Simulation summary

PET-OMat-S (machine-learned potential) run on hexagonal Ga2Mo2C in P63/mmc, Li at the Ga position, 1 of 16 replaced finished: substitution energy = 0.88 eV